Simulation summary

- gas-phase abstraction from SiH(CH3)3 by NH2 to form SiH(CH2)(CH3)2 and NH3: ωB97M-V//ωB97X-D3(BJ) ΔrH(298 K) -23.0 kJ/mol, Gibbs free energy of reaction at 100 °C and 1 bar -28.8 kJ/mol, Gibbs free energy of reaction at 200 °C and 1 bar -30.2 kJ/mol, Gibbs free energy of reaction at 300 °C and 1 bar -31.5 kJ/mol, Gibbs free energy of reaction at 400 °C and 1 bar -32.8 kJ/mol
- protonolysis reaction In(NH2)Cl2(g) + NH3(g) → In(NH2)2Cl(g) + HCl(g): PBE0-D3(BJ)//ωB97X-D3(BJ) ΔrH(298 K) 100.2 kJ/mol
- gas-phase ligand exchange Rh(hfac)(CO)2 + SiH(CH3)3 → RhH(CO)2 + Si(CH3)3(OC(CF3)(CHC(CF3)(O))), hfac: hexafluoroacetylacetonate: r2SCAN-D4//ωB97X-D3(BJ) (remark: not checked against measurements) ΔrH(298 K) 104.5 kJ/mol
- homogeneous gas reaction VOCl3 + SiH2Cl2 → V(SiH2ClO)Cl4 (addition route): ωB97M-V//ωB97X-D3(BJ) (remark: not checked against measurements) ΔrH(298 K) 77.2 kJ/mol, Gibbs free energy of reaction at 100 °C and 1 bar 137.9 kJ/mol, Gibbs free energy of reaction at 200 °C and 1 bar 155.3 kJ/mol, Gibbs free energy of reaction at 300 °C and 1 bar 172.6 kJ/mol, Gibbs free energy of reaction at 400 °C and 1 bar 189.9 kJ/mol
- vapor-phase conversion of IrCl(CO)3 and Al(C2H5)3 into Ir(C2H5)(CO)3 and Al(C2H5)2Cl by exchange of ligands: PBE0-D3(BJ)//ωB97X-D3(BJ) (remark: not checked against measurements) ΔrH(298 K) -61.4 kJ/mol
- the gas-phase ligand exchange ScHCl2 + SiH4 → ScH2Cl + SiH3Cl: PBE0-D3(BJ)//ωB97X-D3(BJ) (remark: not checked against measurements) ΔrH(298 K) 142.3 kJ/mol
- protonolysis reaction WO(OH)2F2(g) + H2O(g) → WO(OH)3F(g) + HF(g): PW6B95-D3(BJ)//ωB97X-D3(BJ) (remark: the same calculation in ωB97M-V missed its lab check on transition metals' reaction enthalpies) ΔrH(298 K) 27.7 kJ/mol
- vapor-phase conversion of SiF4 and SiH(CH3)3 into SiHF3 and SiF(CH3)3 by exchange of ligands: PW6B95-D3(BJ)//ωB97X-D3(BJ) (remark: not checked against measurements) ΔrH(298 K) -11.8 kJ/mol
- homogeneous gas-phase silylation step SiH3N(CH3)2 + Si2Cl6 → SiH3SiCl3 + SiCl3N(CH3)2: r2SCAN-D4//ωB97X-D3(BJ) (remark: not checked against measurements) ΔrH(298 K) -36.0 kJ/mol
- vapor-phase conversion of SiF4 and GeH4 into SiHF3 and GeH3F by exchange of ligands: r2SCAN-D4//ωB97X-D3(BJ) (remark: not checked against measurements) ΔrH(298 K) 93.8 kJ/mol
- the gas-phase protolysis SiF4 + HN(CH3)2 → SiF3N(CH3)2 + HF: ωB97M-V//ωB97X-D3(BJ) ΔrH(298 K) 62.5 kJ/mol, Gibbs free energy of reaction at 100 °C and 1 bar 65.3 kJ/mol, Gibbs free energy of reaction at 200 °C and 1 bar 66.2 kJ/mol, Gibbs free energy of reaction at 300 °C and 1 bar 67.0 kJ/mol, Gibbs free energy of reaction at 400 °C and 1 bar 67.7 kJ/mol
- the gas-phase oxidative addition Pt(CH3)2(cod) + HBr → PtH(CH3)2(cod)Br, cod: 1,5-cyclooctadiene: ωB97M-V//ωB97X-D3(BJ) (remark: this method missed its lab check on transition metals' reaction enthalpies; the path may end in a higher isomer of the product) ΔrH(298 K) -32.7 kJ/mol, Gibbs free energy of reaction at 100 °C and 1 bar 22.5 kJ/mol, Gibbs free energy of reaction at 200 °C and 1 bar 37.6 kJ/mol, Gibbs free energy of reaction at 300 °C and 1 bar 52.9 kJ/mol, Gibbs free energy of reaction at 400 °C and 1 bar 68.1 kJ/mol
- gas-phase reaction between WBr5 and SiHCl yielding the insertion product W(SiHBrCl)Br4: r2SCAN-D4//ωB97X-D3(BJ) (remark: the same calculation in ωB97M-V missed its lab check on transition metals' reaction enthalpies; strong spin-orbit coupling is left out; the bond is only partly broken in the product) ΔrH(298 K) -225.6 kJ/mol
- gas-phase reaction of the rhodium amidinate complex Rh(Me-amd)(CO)2 with atomic bromine to form Rh(CH3NC(CH3)NCH2)(CO)2 and HBr, Me-amd: N,N'-dimethylacetamidinate: r2SCAN-D4//ωB97X-D3(BJ) (remark: the same calculation in ωB97M-V missed its lab check on transition metals' reaction enthalpies) ΔrH(298 K) -26.0 kJ/mol
- formation of RhHClF(CO) from RhCl(CO) and HF by gas-phase oxidative addition: ωB97M-V//ωB97X-D3(BJ) (remark: this method missed its lab check on transition metals' reaction enthalpies) ΔrH(298 K) -2.3 kJ/mol, Gibbs free energy of reaction at 100 °C and 1 bar 44.9 kJ/mol, Gibbs free energy of reaction at 200 °C and 1 bar 57.4 kJ/mol, Gibbs free energy of reaction at 300 °C and 1 bar 69.8 kJ/mol, Gibbs free energy of reaction at 400 °C and 1 bar 82.0 kJ/mol
- protonolysis reaction WCl6(g) + CH3SH(g) → W(CH3S)Cl5(g) + HCl(g): PW6B95-D3(BJ)//ωB97X-D3(BJ) (remark: the same calculation in ωB97M-V missed its lab check on transition metals' reaction enthalpies) ΔrH(298 K) -1.3 kJ/mol
- homogeneous gas-phase silylation step YCl3 + Si2Cl6 → Y(SiCl3)Cl2 + SiCl4: ωB97M-V//ωB97X-D3(BJ) (remark: not checked against measurements; a species has a lower isomer; an atom bridges the metal and another atom in the product) ΔrH(298 K) 52.9 kJ/mol, Gibbs free energy of reaction at 100 °C and 1 bar 50.0 kJ/mol, Gibbs free energy of reaction at 200 °C and 1 bar 48.9 kJ/mol, Gibbs free energy of reaction at 300 °C and 1 bar 47.6 kJ/mol, Gibbs free energy of reaction at 400 °C and 1 bar 46.3 kJ/mol
- gas-phase reaction Mo(MeCp)(CO)(NO) + Si(OH)3(Si(OH)3) → Mo(Si(OH)3)2(MeCp)(CO)(NO), second reactant: a molecular model of an oxygen vacancy, which is an Si-Si bond; surface modeled: silica: PW6B95-D3(BJ)//ωB97X-D3(BJ) (remark: not checked against measurements) ΔrH(298 K) -198.7 kJ/mol
- gas-phase protolysis Ni(CH2CHCH2)Cp + CH3C(O)OH → Ni(CH2CHCH2)(CH3C(O)O) + CpH: ωB97M-V//ωB97X-D3(BJ) (remark: this method missed its lab check on transition metals' reaction enthalpies) ΔrH(298 K) 23.0 kJ/mol, Gibbs free energy of reaction at 100 °C and 1 bar 22.9 kJ/mol, Gibbs free energy of reaction at 200 °C and 1 bar 22.9 kJ/mol, Gibbs free energy of reaction at 300 °C and 1 bar 23.0 kJ/mol, Gibbs free energy of reaction at 400 °C and 1 bar 23.1 kJ/mol
- gas-phase oxidative addition NbHCp2 + SiH4 → NbH2(SiH3)Cp2: PW6B95-D3(BJ)//ωB97X-D3(BJ) (remark: the same calculation in ωB97M-V missed its lab check on transition metals' reaction enthalpies) ΔrH(298 K) -130.3 kJ/mol
- AlHCl2(g) + AlH3(g) → 2 AlH2Cl(g): PBE0-D3(BJ)//ωB97X-D3(BJ) (remark: not checked against measurements) ΔrH(298 K) -6.2 kJ/mol
- homogeneous gas-phase silylation step IrCl3 + SiH2Cl2 → Ir(SiHCl2)Cl2 + HCl: r2SCAN-D4//ωB97X-D3(BJ) (remark: not checked against measurements; strong spin-orbit coupling is left out) ΔrH(298 K) -87.9 kJ/mol
- gas-phase reaction between TiCl4 and GeH2 yielding the insertion product Ti(GeH2Cl)Cl3: r2SCAN-D4//ωB97X-D3(BJ) (remark: the same calculation in ωB97M-V missed its lab check on transition metals' reaction enthalpies; the bond is only partly broken in the product) ΔrH(298 K) -103.2 kJ/mol
- the gas-phase insertion Al(CH3)3 + SiHCl → Al(SiHClCH3)(CH3)2: r2SCAN-D4//ωB97X-D3(BJ) (remark: an atom bridges the metal and another atom in the product) ΔrH(298 K) -209.3 kJ/mol
- the gas-phase insertion WF6 + SiHCl → W(SiHClF)F5: r2SCAN-D4//ωB97X-D3(BJ) (remark: the same calculation in ωB97M-V missed its lab check on transition metals' reaction enthalpies) ΔrH(298 K) -166.9 kJ/mol
- gas-phase abstraction MoH2(EtCp)2 + H → MoH2(cyclo[C(CH2CH2)CHCHCHCH])(EtCp) + H2: ωB97M-V//ωB97X-D3(BJ) (remark: this method missed its lab check on transition metals' reaction enthalpies) ΔrH(298 K) -6.5 kJ/mol, Gibbs free energy of reaction at 100 °C and 1 bar -15.6 kJ/mol, Gibbs free energy of reaction at 200 °C and 1 bar -18.4 kJ/mol, Gibbs free energy of reaction at 300 °C and 1 bar -21.3 kJ/mol, Gibbs free energy of reaction at 400 °C and 1 bar -24.4 kJ/mol
- protonolysis reaction TiI4(g) + CH3CH2OH(g) → Ti(CH3CH2O)I3(g) + HI(g): PBE0-D3(BJ)//ωB97X-D3(BJ) (remark: the same calculation in ωB97M-V missed its lab check on transition metals' reaction enthalpies) ΔrH(298 K) -27.1 kJ/mol
- gas-phase reaction CH2CCHCHCHCCH → CHCCHCCHCCH + H2: ωB97M(2)//PBE0-D3(BJ) (remark: not checked against measurements) ΔrH(298 K) 202.6 kJ/mol
- homogeneous gas reaction MoO2Cl2 + HCOOH → MoO(HCOO)(OH)Cl2 (addition route): PBE0-D3(BJ)//ωB97X-D3(BJ) (remark: not checked against measurements) ΔrH(298 K) 3.6 kJ/mol
- the gas-phase ligand exchange MoO2Br2 + SiCl(CH3)3 → MoO2BrCl + SiBr(CH3)3: PBE0-D3(BJ)//ωB97X-D3(BJ) (remark: not checked against measurements) ΔrH(298 K) 7.7 kJ/mol
- gas-phase reaction Si(OCH3)3(CH2CH2CH3) + Si(OH)(OSiH3)3 → Si(OH)(OCH3)2(CH2CH2CH3) + Si(OCH3)(OSiH3)3, second reactant: a molecular model of a lone silanol; surface modeled: silica: PW6B95-D3(BJ)//ωB97X-D3(BJ) (remark: not checked against measurements) ΔrH(298 K) -3.0 kJ/mol
- vapor-phase conversion of RhCl3 and In(CH3)3 into Rh(CH3)Cl2 and In(CH3)2Cl by exchange of ligands: ωB97M-V//ωB97X-D3(BJ) (remark: not checked against measurements; a ground state's spin is unsure) ΔrH(298 K) -152.6 kJ/mol, Gibbs free energy of reaction at 100 °C and 1 bar -154.3 kJ/mol, Gibbs free energy of reaction at 200 °C and 1 bar -155.0 kJ/mol, Gibbs free energy of reaction at 300 °C and 1 bar -155.7 kJ/mol, Gibbs free energy of reaction at 400 °C and 1 bar -156.5 kJ/mol